Formula	Symmetry	System	Theory	Result
Ti3K4S14	No. 15	-	r2SCAN+rVV10	mean atomic volume 23.3 Å³/atom
CuSrSi	No. 187	-	r2SCAN meta-GGA	crystallographic density D_x 4.39 g/cc; formation energy with respect to competing phases 26 meV atom⁻¹; energy of cohesion 3.83 eV per atom; electronic DOS g(E_F) 0.50 per eV per atom
Zn4TaHf	No. 216	-	r2SCAN meta-GGA	net spin moment 0.00 μB per atom
Li6NHBr2	No. 225	-	the Bethe-Salpeter equation (on r2SCAN's bands)	BSE-calculated electron–hole binding energy of the lowest-lying spin-singlet exciton 0.704 eV
Hg3La	No. 194	-	r2SCAN meta-GGA	E_form -0.51 eV per atom
Ni5Ti3P4	No. 6	-	r2SCAN meta-GGA	transport spin polarization (negative if minority spins dominate) 0.0 %; lowest plasma frequency ω_p along any direction 1.44 eV; ħω_p (largest principal component) 1.74 eV; resistivity–MFP product 34.4 10⁻¹⁶ Ω m²; ρλ along the best axis 29.0 10⁻¹⁶ Ω m²; worst-axis ρλ product 40.5 10⁻¹⁶ Ω m²
Ca2SrC3S	No. 4	non-spin-polarized	r2SCAN meta-GGA	mean atomic volume 18.6 Å³/atom
NiYGe2	No. 63	-	r2SCAN meta-GGA	transport spin polarization (negative if minority spins dominate) 0.0 %; lowest plasma frequency ω_p along any direction 3.58 eV; ħω_p (largest principal component) 5.03 eV; resistivity–MFP product 15.1 10⁻¹⁶ Ω m²; ρλ along the best axis 12.8 10⁻¹⁶ Ω m²; worst-axis ρλ product 23.0 10⁻¹⁶ Ω m²
PbK2O2	No. 2	-	r2SCAN's bands fitted to HSE06's (with spin-orbit coupling)	E_g used (HSE06+SOC) 2.72 eV
Sc4Sn2Ge	I-42d	-	r2SCAN meta-GGA	E_form -0.77 eV per atom
ZrNiP	Pnma	-	r2SCAN meta-GGA	crystallographic density D_x 7.11 g/cc; formation energy with respect to competing phases 62 meV atom⁻¹; energy of cohesion 5.77 eV per atom; electronic DOS g(E_F) 0.45 per eV per atom
OsP2	No. 58	temperature: 300	Boltzmann equation in PET-MAD, on a structure that the potential relaxed and DFT didn't	directionally averaged lattice contribution to the thermal conductivity at 300 K (MLFF + BTE) 36.49 W m-1 K-1; κ_L along the highest-κ_L direction (BTE, MLIP, 300 K) 37.59 W m-1 K-1; Boltzmann-transport lattice thermal conductivity κ_l along the poorest-conducting direction at 300 K from a machine-learned force field 35.44 W m-1 K-1; MLIP-based Boltzmann-transport lattice thermal conductivity anisotropy (highest/lowest direction) at 300 K 1.06; isotopically pure mean κ_L at 300 K (MLIP, BTE) 37.18 W m-1 K-1; avg. phonon linewidth/frequency (300 K, BTE, ML potential) 0.6 %